DFT results

compound	space group	method	remark	result
solid solution of 1 mol% CdTe in ZnTe, As-doped at a level of 10^17.5 cm⁻³, after growth at 700 °C with anion share 0.5	-	our DFT code (r2SCAN)	-	log10 of the holes per cm³ 17.75; supersaturation -0.819 eV
GaAs with 1.5×10¹⁴ cm⁻³ Hg at +0.6% strain	-	effective-mass theory with HSE06 parameters and dopant level, in ionisation statistics	-	freeze-out temperature 51.3 K
NbC/(AlN)_11/GaN structure at ε = +0% with In in atomic plane 4 of the channel	-	our DFT code (LDA)	planes in order from the GaN	sheet density 21.5 10¹²/cm²; mean barrier height 2.15 eV; least buckling of a nitride plane 0.55 Å; depth of the electron gas 7.48 Å; subband splitting 1.01 eV
Ga-doped Si (10^19.8 cm⁻³) grown at 1125 °C	-	HSE (25% exact exchange in Si, 33% in Ge) defect energies with mass action	-	log10 of the holes per cm³ 19.80; log10 of the compensating charge per cm³ 13.65; supersaturation -0.0782 eV
tetragonal Pd₂CuAg₅	P4/mmm, #123	DFT-r2SCAN	-	bulk modulus 126 GPa
Os3IrB4	P-6m2	DFT-PBEsol	-	formation energy -0.2 eV/atom
tetragonal Ba₂CuO₄	I4/mmm, #139	DFT-r2SCAN	-	density 6.44 g/cm³; energy above competing phases 64 meV/atom; cohesive energy 4.69 eV/atom; states at Fermi level 0.34 per eV per atom
CuI, doped with 10^15 cm⁻³ S, grown at 200 °C with anion share 0.6	-	VASP (PBEsol with hybrid band edges)	-	log10 of the holes per cm³ 18.38; log10 of the compensating charge per cm³ 16.63; log10 of the solubility per cm³ 15.87; supersaturation -0.0408 eV